DFT results

When V3CrPt12 (Im-3m) is calculated with r2SCAN, the orbital moment of the most magnetic element is 0.072 μB, the energy of mixing from VPt3 and CrPt3 in the Pm-3m structure is -11.58 meV/atom, the Poisson's ratio (Hill average) is 0.300, the longitudinal speed of sound in a polycrystal is 4.743 km/s, the transverse speed of sound in a polycrystal is 2.536 km/s and the elastic Debye temperature is 343.6 K. When an isolated sheet of Ta2NiS4 (P-3m1) (1 layer) is calculated with r2SCAN+rVV10 (remark: doubtful), the orbital moment of the most magnetic element is 0.055 μB. When manganese disilicide (MnSi2) (I4/mmm) is calculated with LDA, the orbital moment of the most magnetic element is 0.003 μB. When Mn2Pt10AsP (I4/mmm) is calculated with r2SCAN, the orbital moment of the most magnetic element is 0.023 μB, the energy of mixing from MnPt5P and MnPt5As in the P4/mmm structure is 6.752 meV/atom, the Poisson's ratio (Hill average) is 0.344, the longitudinal speed of sound in a polycrystal is 4.392 km/s, the transverse speed of sound in a polycrystal is 2.139 km/s and the elastic Debye temperature is 287.1 K. We ran r2SCAN on the (0001) facet of triiron silicide (Fe3Si) (P63/mmc) (6.1 Å film) (remark: doubtful) and found that its orbital moment of the most magnetic element is 0.049 μB. When MnCo2Zn (Fm-3m) is calculated with r2SCAN (remark: doubtful), the orbital moment of the most magnetic element is 0.007 μB. When CoFe (Pm-3m) is calculated with LDA, the orbital moment of the most magnetic element is 0.060 μB. We ran LDA on cobalt metal (Co) (Fm-3m) and found that its orbital moment of the most magnetic element is 0.047 μB. When Fe5CoRh2 (I4/mmm) is calculated with r2SCAN, the orbital moment of the most magnetic element is 0.061 μB, the energy of mixing from Fe5Rh3 and Fe5Co3 in the Im-3m structure is 15.94 meV/atom, the Poisson's ratio (Hill average) is 0.282, the longitudinal speed of sound in a polycrystal is 6.209 km/s, the transverse speed of sound in a polycrystal is 3.424 km/s and the elastic Debye temperature is 488.6 K. When Co2Cu2Al (I4/mmm) is calculated with LDA, the orbital moment of the most magnetic element is 0.019 μB, the Poisson's ratio (Hill average) is 0.343, the longitudinal speed of sound in a polycrystal is 6.011 km/s, the transverse speed of sound in a polycrystal is 2.938 km/s and the elastic Debye temperature is 445.3 K. When Sc3Hf3MnTeSe (P-6) is calculated with r2SCAN+rVV10 (remark: doubtful), the orbital moment of the most magnetic element is -0.037 μB and the energy of mixing from Sc3Hf3MnTe2 and Sc3Hf3MnSe2 in the P-62m structure is -8.339 meV/atom. We ran PBEsol on Ru2CoAl2 (I4/mmm) and found that its orbital moment of the most magnetic element is 0.093 μB, its Poisson's ratio (Hill average) is 0.279, its longitudinal speed of sound in a polycrystal is 6.499 km/s, its transverse speed of sound in a polycrystal is 3.601 km/s and its elastic Debye temperature is 506.9 K. When ScMnCo2C (P4/mmm) is calculated with r2SCAN (remark: doubtful), the orbital moment of the most magnetic element is 0.023 μB. We ran r2SCAN+rVV10 on an isolated sheet of FeNiTe (P-3m1) (2 layers) (remark: doubtful) and found that its orbital moment of the most magnetic element is 0.054 μB. When NiPt(001) surface (I41/amd) (9.5 Å film) is calculated with r2SCAN (remark: doubtful), the orbital moment of the most magnetic element is 0.019 μB.